DFT results

formula; space group; system; theory; remark; conduction band minimum below the vacuum level [eV]
Hf3TiS4Se4; No. 8; atomically thin sheet, 1 layer; HSE06+D3; -; 5.14
PtSe4; -; atomically thin sheet; HSE06; -; 5.03
In2Al3P4Sb; R3m; (11-20) surface, 4.1 Å film; HSE06; -; 3.41
NiS2; P21/c; sheet, 4 layers; vdW-DF3-opt2; -; 4.87
Cs2MoO2S2; C2/c; (001) surface, 8.7 Å film; LDA; -; 3.20
InGa3Al2N6; P31m; (10-10) surface, 14.5 Å film; LDA; -; 4.33
bismuth orthoniobate (BiNbO4); No. 36; (110) slab, 11.3 Å film; HSE06; -; 3.45
SnSTe; Imma; (110) surface, 5.5 Å film; PBEsol; -; 4.54
PbAt2; R-3m; sheet, 3 layers; LAK; -; 3.79
Pb2Sn4S3Se3(10-10) surface; No. 164; 3.6 Å film; LDA; -; 4.15
Zn2In2O5(11-20) surface; No. 160; 5.2 Å film; HSEsol+SOC; -; 4.13
monoclinic NaSbS2; C2/c; (001) surface, 11.3 Å film; PBEsol+D3; -; 3.92
AuBiO2(001) surface; No. 11; 11.8 Å film; HISS; -; 2.92
Pb3S2Te(010) surface; No. 15; 19.5 Å film; HISS; -; 4.16
Fe2GeO5(001) surface; No. 63; 14.2 Å film; HSE12; doubtful: this k-mesh is coarse for a metal; 5.86
Mg2Cd2S3Se(010) surface; No. 8; 10.3 Å film; LDA; -; 4.13